{"formula": "Y2AsPo5", "sg": "Amm2", "xc": "r2SCAN+rVV10", "magnetization M [μ_B/atom]": 0.00}